First-principles data

Within r²SCAN+rVV10, an unsupported 8-cation-layer (101) slab cleaved from ferroelectric o-HfO2 (Pca21) (P ∥ c, 1 H2O(ads) per face and 1 H⁺ transferred (+ face → − face) per 36 Å² cell) (remark: not checked against measurements) is found to have a cation Bader charge averaged over cation layer 7 (layer 1 at the positive polar face) of 2.67 e and a cation Bader charge averaged over cation layer 8 (layer 1 at the positive polar face) of 2.63 e.